{"compound": "tetragonal CaZnSiGeN4", "space_group": "No. 82", "system": "+1% biaxial strain parallel to (001)", "method": "r2SCAN", "volume [Å³ per atom]": 11.9}
{"compound": "hexagonal NaLaNiCuAs2", "space_group": "No. 187", "system": "-1.6% biaxial strain parallel to (0001)", "method": "r2SCAN", "volume [Å³ per atom]": 19.9}